* Bi2InAlS5 [P3m1]: optB86b-vdW volume 24 Å³/atom
* celestine (SrSO4): r2SCAN, of the electrons alone, at long wavelengths refractive index 1.637, birefringence 0.011; vs lab value: refractive index 1.622 (celestine), size of the birefringence 0.009 (celestite, single crystal, at 589 nm)
* Na2S2O8 [P-1]: r2SCAN density 2.47 g/cm³, energy above competing phases 113 meV/atom, cohesive energy 4.06 eV/atom; vs lab value: density 2.4 g/cm³ (298 K)
* Sc4N3S [R-3m]: r2SCAN net moment 0.0 μB/atom